Computed values

YCl, sheet, +1.2% biaxial strain in its plane by PBEsol -> mean distance to the closest neighbouring atom 2.750 Å, distance between the outermost atomic planes 6.271 Å, minimum distance from Cl to its nearest neighbors 2.750 Å, longest center-to-vertex distance in the Cl coordination polyhedron 2.750 Å
Ga2AlN3 (P3m1), -0.75% biaxial strain in the (0001) plane by PBEsol -> strain perpendicular to the (0001) plane 0.379 %
TaO2F (P42/mmc) by LDA -> atomic volume 14.5 A^3/atom
TaNbN2 (Cm), +1.2% uniaxial strain along [001] by PBEsol -> electronic density of states near the Fermi level (within about 0.4 eV) 0.133 states/eV per atom, strain-induced change in total energy 2.183 meV atom⁻¹, uniaxial normal stress (compression negative) 5.196 GPa
Mg3ZnO4 (R3m), -1% biaxial strain in the (0001) plane by PBE -> calculated band gap Eg 2.36 eV
SnSi5C6 (P3m1) by GFN1-xTB (tight binding) -> hole conductivity effective mass (directional harmonic mean) 1.193 m_0, polycrystalline shear modulus in the Voigt-Reuss-Hill approximation 124.3 GPa, Young's modulus (Voigt–Reuss–Hill average) 309.1 GPa, elastic constant C11 398.0 GPa, elastic constant C12 129.0 GPa
Fe5Co3 (Cmmm) by PBE -> a-axis length 2.830 Å, b 4.036 Å, unit cell dimension c 16.05 Å, density 8.259 g/cm3, mean distance to the closest neighbouring atom 2.449 Å, minimum distance from Fe to its nearest neighbors 2.448 Å
V6GaSi (Pm-3), -4.5% biaxial strain in the (001) plane by PET-MAD-S 1.6 (machine-learned potential) -> strain-induced change in total energy 46.15 meV atom⁻¹, average in-plane stress (tensile positive) -15.50 GPa